First-principles data

compound  space group  system  theory  remark  substitution energy [eV]
In₆ScY  P4/mmm  indium-site lead (next to 8 In and 4 Y), 1 in every 24 substituted  r2SCAN+rVV10  -  0.27
In2Ga2AsSb3  Pm  P substituting for Sb (site 3 of 3), 1 in 12  SevenNet-l3i5 (machine-learned potential)  -  -0.40
alpha-V₂Cu₃O₈  -  copper-site gold (4-fold site), 1 in every 6 substituted  r2SCAN+rVV10  doubtful: it includes the strain energy of another functional's geometry  1.87
Ag₂BaSiSe₂Te₂  Fmm2  selenium-site chlorine, 1 in every 8 substituted  r²SCAN  doubtful  0.34
PtBaAs₂O₈  P3̄  arsenic-site molybdenum, 1 in every 6 substituted  HSE  doubtful: it includes the strain energy of another functional's geometry  -1.26
NiNbHfGe₂  C2/m  hafnium-site tungsten, 1 in every 6 substituted  r²SCAN  -  2.56
MoAl5  P6322  Na substituting for Al (site 1 of 3), 1 in 40  vdW-DF3-opt2  doubtful: it includes the strain energy of another functional's geometry  2.02
scheelite-type MoCaO₄  I4₁/a  calcium-site vanadium, 1 in every 8 substituted  HSE  -  3.08
Sn₄CuAuNi₂  P3̄m1  tin-site bismuth (next to 3 Cu and 3 Ni), 1 in every 16 substituted  HSE  -  0.27
monoclinic wolframite NbScO₄  -  scandium-site iridium, 1 in every 8 substituted  HSE  doubtful: it includes the strain energy of another functional's geometry  8.46
MgSr₃P  Pm3̄m  phosphorus-site antimony, 1 in every 8 substituted  PET-OMat-S (machine-learned potential)  -  1.19
BeSe  P-3m1  S substituting for Se, 1 in 18  r2SCAN+D3(BJ)  -  -0.61
SnSr₂O₄  P4₂/ncm  oxygen-site hydrogen (site 3 of 3), 1 in every 16 substituted  MACE-MPA-0 (machine-learned potential)  -  4.07
SrScAg2  P4/mmm  Mg substituting for Ag, 1 in 16  r²SCAN  -  0.56
α-RbN₃  I4/mcm  rubidium-site potassium, 1 in every 8 substituted  SevenNet-l3i5+D3(BJ) (machine-learned potential)  -  -0.01
MgSc3Pt2  Pmc21  Zr substituting for Sc (site 1 of 3), 1 in 12  PET-MAD-S 1.6 (machine-learned potential)  -  0.38
ordered Sn₀.₅Ge₀.₂₅Si₀.₂₅  I2₁2₁2₁  tin-site phosphorus (next to 2 Ge and 2 Sn), 1 in every 16 substituted  DFT-LDA  doubtful  0.42
ordered Sn₀.₂₅Si₀.₇₅  P3m1  silicon-site arsenic (site 3 of 9), 1 in every 27 substituted  HSE  -  0.16
Zn₂GeO₄  R3̄  zinc-site indium (site 1 of 2), 1 in every 12 substituted  GGA-PBEsol  doubtful  1.10
B2 CuPd  Pm3̄m  copper-site tin, 1 in every 16 substituted  HSE  -  -2.46
Sn₂Ni₂NbY  R3m  yttrium-site calcium, 1 in every 4 substituted  GGA-PBEsol  -  1.16
MgCaBa  I4mm  magnesium-site zinc, 1 in every 9 substituted  HSE  -  -0.16
Al₃Ca₂Si₄  P2₁  calcium-site magnesium (site 1 of 2), 1 in every 8 substituted  r²SCAN  -  1.50
CuSbF₆  Fm3̄m  antimony-site niobium, 1 in every 4 substituted  GGA-PBEsol  doubtful: two programs disagree under PBEsol  -5.00
ZnMoO4  P2/c  Pb substituting for Zn, 1 in 8  DFT-LDA  doubtful: it includes the strain energy of another functional's geometry  1.59
α-PbO  P4/nmm  lead-site nickel, 1 in every 16 substituted  vdW-DF-cx  doubtful: it includes the strain energy of another functional's geometry  1.15
CuPtRhNb  I4̄m2  rhodium-site palladium, 1 in every 8 substituted  r2SCAN+rVV10  -  0.22
MoW₂TaP₄  P3m1  tungsten-site hafnium (site 1 of 2), 1 in every 8 substituted  HSE  -  -1.82
LaPdZn11  P-1  In substituting for Zn (next to 1 Pd and 9 Zn), 1 in 22  PET-OMAD-S (machine-learned potential)  -  0.16
CuPt₂Mo₄Nb  P4̄m2  copper-site manganese, 1 in every 4 substituted  GGA-PBEsol  -  -0.27
Mg4La5Ag  P4/mmm  In substituting for Ag, 1 in 4  BEEF-vdW  doubtful: it includes the strain energy of another functional's geometry  -0.38
SnCd₂O₄  Pbam  cadmium-site germanium, 1 in every 8 substituted  r²SCAN  -  1.22